[r²SCAN+rVV10] hydroxylated wurtzite ZnO(0001) (5.6 bridging OH/nm²), surface O atom (bonded to H and Zn, and to Al of the adsorbate; 0.6 Å above the adsorbate-free surface's top heavy atom; one of 2 alike) beside intact adsorbed AlCl3, θ = 0.92 nm⁻² (remark: the slab has an unscreened polarization field; partly dissociated, with a bond stretched by over 18%; at best metastable, as a reacted form is lower; a bond of the surface opens): d_O-H = 0.97 Å, d_O-Zn = 2.03 Å, distance from surface O to the bonded Al atom of the adsorbate = 1.80 Å